Formula  Space group  System  Theory  Remark  Result  experimental value
tetragonal intermetallic TaNbCo₅Ni  P4/mmm  Fe(Co) defect (next to 8 Co and 4 Nb), substituted fraction x = 1/20  DFT (r2SCAN)  doubtful: the cells may be in different spin or electronic states, so their differences needn't come from the stated change  ΔE_sub -0.79 eV  -
monoclinic Sb₂AsS₂  C2/m  -  vdW-DF-cx  -  DOS within ~0.4 eV of E_F 0.040 states/eV per atom  -
Al5NP3As  Imm2  (100) surface, 3.8 Å film  DFT (PBEsol)  -  average nearest-neighbor distance 2.179 angstrom; slab thickness between the outermost nuclei 4.670 angstrom; minimum distance between any two atoms 1.812 angstrom  -
trigonal intermetallic SrYAu₂Zn₂  P3̄m1  -  PET-OMAD-S (machine-learned potential)  -  frequency of the lowest Γ-point optical mode (negative values denote imaginary frequencies) 64.00 1/cm  -
La4Ge3  I-43d  Si substituting for Ge, 1 in 12  DFT (r2SCAN)  -  unit-cell parameter a 9.390 angstrom; ⟨d_NN⟩ (dopant site, 8-fold coordination) 3.251 angstrom; relative change in volume per atom -0.171 %  -
AgMnO4  P21/c  (010) surface, 12.5 Å film  r²SCAN+rVV10  doubtful: it includes the strain energy of another functional's geometry  surface energy γ 0.42 J/m^2  -
tetragonal Ga₅As₄Sb  I4̄  neutral Ga(Sb) defect, 40 atoms per supercell, pure elements as reference  MACE-MPA-0 (machine-learned potential)  -  E_f 0.71 eV  -
rhombohedral ScZn₂SbO₆  R3  neutral v(Sc) defect, 40 atoms per supercell  DFT (r2SCAN)  -  average outward movement of the atoms coordinating the defect site 0.112 angstrom; largest host-atom relaxation distance 0.485 angstrom  -
orthorhombic intermetallic BaY₃Ru  Pmma  (001) slab, 19.9 Å thick  r²SCAN+SOC  -  surface energy γ 0.60 J/m^2  -
MgY2Sc  P4/mmm  (110) surface, 9.9 Å film  DFT (LDA)  -  DOS within ~0.2 eV of E_F 1.812 states/eV per atom  -
rhombohedral intermetallic CoNi₂Al₄  R3̄m  (0001) slab, 6.5 Å thick  vdW-DF-cx  doubtful: it includes the strain energy of another functional's geometry  surface energy γ 2.03 J/m^2  -
Mg2ScZn  P4mm  (110) surface, 17.8 Å film  vdW-DF  -  vacuum work function 2.93 eV  -
rhombohedral Cd₄Se₃Te  R3m  P(Se) defect (site 3 of 3), substituted fraction x = 1/12  hybrid DFT (HSE06)  doubtful: it includes the strain energy of another functional's geometry  ΔE_sub 2.53 eV  -
Ca2SiO4  C2/c  (001) surface, 8.9 Å film  HISS  doubtful: it includes the strain energy of another functional's geometry  surface energy γ 0.77 J/m^2  -
rhombohedral thallium chromium lead oxide (Tl₂Cr₂PbO₈)  R3̄m  neutral Cr(Tl) defect, 26 atoms per supercell, pure elements as reference  hybrid DFT (HSE06)  doubtful: it includes the strain energy of another functional's geometry  E_f -0.48 eV  -
orthorhombic barium tin telluride (BaSn₂Te₃)  Pmc2₁  (110) slab, 4.1 Å thick  DFT (r2SCAN)  -  EA 3.33 eV  -
orthorhombic intermetallic Ag₅Al  Cmmm  -  hybrid DFT (HSE06)  -  theoretical band gap 0.00 eV  -
monoclinic rubidium gold oxide (Rb₄Au₂O)  C2/m  -  DFT (r2SCAN)  -  unit-cell parameter a 12.89 angstrom; lattice parameter b 4.379 angstrom; lattice constant c 9.248 angstrom  -
Nb2NiAs  P21/m  (010) surface, 7.2 Å film  DFT (r2SCAN)  -  vacuum work function 3.89 eV  -
trigonal intermetallic HgBi₂  P3̄m1  (0001) slab, 10.7 Å thick  DFT (LDA)  doubtful: it includes the strain energy of another functional's geometry  surface energy γ 0.72 J/m^2  -
Mn3Ge  Pm-3m  -  hybrid DFT (HSE06)  -  DOS within ~0.2 eV of E_F 0.391 states/eV per atom; degree of spin polarisation around E_F -47.30 %; maximum spin magnetic moment on a single atom 3.270 μ_B  Mn3Ge (hexagonal, P63/mmc): ordered moment 2 μB (for Mn, neutron diffraction)
CrMnSb2O8  Cmmm  neutral He interstitial, 24-atom cell, from the pure elements  DFT (r2SCAN)  not the ground state  E_f 1.69 eV  -
tetragonal intermetallic NbCuAl  I4mm  (110) slab, 4.1 Å thick  DFT (PBEsol)  -  surface energy γ 1.93 J/m^2  -
monoclinic Sn₇Ge₂Si₇  P2  Bi(Sn) defect (site 4 of 5), substituted fraction x = 1/14  DFT (PBEsol)  -  DOS within ~0.4 eV of E_F 0.185 states/eV per atom  -